Calculated properties

Within PBEsol on HSE06 geometries, the Ta_Hf–N_i center in m-HfO2 (charge -3, spin 1/2, about C1 symmetry, nucleus: Hf with 7 O at 2.06 to 2.20 Å, 3.38 Å from the atom with the most spin) (remark: hardly checked against measurements for such a metal; the isotropic part lacks core polarization) is found to have an isotropic hyperfine coupling constant of ¹⁷⁷Hf of 11.6 MHz and a ¹⁷⁷Hf dipolar HFC A_dip (A∥ = A_iso + 2A_dip) of 0.77 MHz.